Simulation summary

Task: estimate the a thermal average over PBEsol's bands (fitted to HSE06's, with spin-orbit coupling) result for wurtzite aluminum arsenide (carriers: holes).
Answer: hole transport effective mass m*σ from HSE06 bands 0.657 mₑ